First-principles data

Compound  System  Method  Remark  Shortest bond length Zn-O [Å]  Longest bond length Zn-O [Å]  Bond length Zn-S (to the adsorbate) [Å]
bare amorphous InGaZnO$_{4}$ substrate  surface Zn atom (bonded to 3 O, and to S of the adsorbate; 1.5 Å below the adsorbate-free surface's top heavy atom; one of 2 alike) beside reacted H2S (split into SH (on Zn) and H (on O)), coverage 0.86 per nm²  r2SCAN+rVV10  one small patch, and a learned potential made the glass; other products may be lower  1.90  2.06  2.33